With the study of a defect (r2SCAN, against HSE06's band edges), we obtain for an interstitial hydrogen atom in trigonal TlGeIO6 (P312, no. 149) a formation energy of interstitial H⁺ at the valence-band top, from H2 gas of -1.20 eV and a defect's formation energy in mid-gap, under the growth that favours it of 1.11 eV.